Calculated properties

Calculations on a Pca2_1 ZrO2 (100) slab in vacuum (3 cation layers) (bare slab, polar direction along c) with r2SCAN+rVV10 (remark: not checked against measurements; the film left that phase as it relaxed, and what it became depends on the search) yield a half the slab's total excess 2D stress along the 5.06 Å lattice vector (tensile positive) of 1.18 N/m, an excess stress per surface transverse to the 5.06 Å cell edge (positive values tensile) of 1.54 N/m and an absolute excess shear stress per surface along the 5.06 Å lattice vector of 0.03 N/m.